DFT results

## hexagonal La<sub>2</sub>O<sub>3</sub> (P-3m1), Sr–vacancy complex (Sr<sub>La</sub>–V<sub>O</sub>), charge 0, spin 1/2, on the O site with 6 La at a mean 2.73 Å, about Cs symmetry, nucleus: La with 6 O at 2.30 to 2.71 Å, 4.12 Å from the atom with the most spin, mean of 2 alike
r²SCAN on HSE06 geometries results
remark: the isotropic part lacks core polarization
isotropic HFCC for lanthanum-139: 141 MHz
lanthanum-139 axial hyperfine parameter b (with A∥ = a + 2b): 21.5 MHz